Simulation summary

Solute Y atoms in Ni2Si [No. 62] (rich limits from the elemental reference phases or the onset of spontaneous vacancy formation, neglecting secondary compound phases) was studied in PBEsol on r2SCAN geometries (remark: the same calculation in r2SCAN missed its lab check; this route is in doubt), where its Ni-rich equilibrium activation enthalpy of diffusion via V_Ni, with its most stable site as the zero of energy equals 4.10 eV and its Q (V_Ni mechanism, equilibrium, Si-rich, from the most stable site) equals 1.38 eV.